- diffusion of silver in bulk iridium: GGA-PBEsol (remark: the same calculation in r2SCAN missed its lab check) vacancy-mediated migration barrier of substitutional Ag on Ir sites, as an Ag–vacancy pair 2.72 eV